{"compound": "TaW4", "space_group": "I4/m", "method": "PBEsol", "density of states within about 0.2 eV of the Fermi level [states/eV per atom]": 0.373}